{"formula": "Al0.67Sc0.33N:Ca,O (layered hexagonal, planarity enforced, Ca = 2.08% of cations, O = 2.08% of anions)", "case": "zero external stress, random alloy modelled by one Al31Sc16CaN47O SQS", "xc": "r2SCAN+rVV10", "remark": "not checked against measurements", "cell length a [Å]": 3.441, "cell parameter c [Å]": 4.298}
{"formula": "beta-silicon nitride", "sg": "#176", "case": "Si-site C", "xc": "r2SCAN with HSE06 band edges", "remark": "a charge may not be stable", "zero-phonon line (ZPL) for hole capture at q = -1 [eV]": 4.23, "reorganization energy for hole capture by the q = -1 defect [eV]": 1.43, "average phonon energy ⟨ħω⟩ for hole trapping at a defect of charge -1 [meV]": 66, "Huang–Rhys factor (lower bound) for hole capture in the -1 charge state": 21.6, "classical activation energy for non-radiative capture of a hole by the defect with charge -1 [eV]": 1.37, "PL band width W(300 K) for hole capture by the -1 state [eV]": 0.78}
{"formula": "gaseous Co(CO)3⁻", "case": "singlet, anion of: tricarbonylcobalt", "xc": "ωB97M-V//ωB97X-D3(BJ)", "electronic energy of the triplet state with respect to the singlet state [eV]": 0.32}
{"formula": "reaction producing Al(OH)2(NH2)(H2O) plus Al(OH)3(H2O) from Al(OH)2(NHAl(OH)2(H2O))(H2O) and H2O in aqueous medium", "case": "1 M undissociated species in pure water, implicit solvent only", "xc": "LC-ωPBE-D3(BJ)/SMD//B3LYP-D4", "remark": "checked against only a few measurements", "ΔG at 25 °C [kJ mol⁻¹]": -30.0}